Calculated properties

W_Hf in monoclinic HfO2 (space group P21/c) (total magnetic moment 0 μB for q = +2 and 1 μB for q = +1) was studied in r2SCAN meta-GGA (remark: such values missed their lab check), where its reorganization energy in charge state +2, from the optimized geometry of charge state +1 equals 0.83 eV, its Huang–Rhys factor for lattice relaxation after the charge-state change +1 → +2, evaluated in charge state +2 equals 15, its energy of the effective phonon mode at charge +2, 1D configuration coordinate for the +2/+1 transition equals 45 meV, its reorganization energy in charge state +1, from the optimized geometry of charge state +2 equals 0.86 eV, its Huang–Rhys factor for lattice relaxation after the charge-state change +2 → +1, evaluated in charge state +1 equals 16 and its energy of the effective phonon mode at charge +1, 1D configuration coordinate for the +2/+1 transition equals 45 meV.